First-principles data

* SiOCH model surface of methylated a-SiO2 (2.8 Si-CH3/nm², 1.4 OH/nm²), reaction AcOH → OAc* + H* (by O-H scission, opening one of the surface's Si-O bonds; AcOH = acetic acid), surface cell area 1.45 nm²: rev-vdW-DF2//r²SCAN+rVV10 (remark: r2SCAN+rVV10 missed its lab check on barriers; one patch of a glass that a learned potential made; the slab may have a lower form) transition-state energy relative to the separated reactants 0.86 eV
* bare Ru(0001), reaction RuO4 → RuO3* + O* at a full inhibitor layer of butyl(dimethylamino)dimethylsilane (bound by SiMe2(nBu)(NMe2) → SiC8H20N* + ½ H2; 1.9 per nm²), less one molecule per cell,, 1.57 nm² cell: rev-vdW-DF2//r²SCAN+rVV10 (remark: not checked against measurements; an unconfirmed saddle) transition-state energy relative to the separated reactants -4.62 eV, ETS(inhibited) − ETS(uninhibited), each at its best site -0.08 eV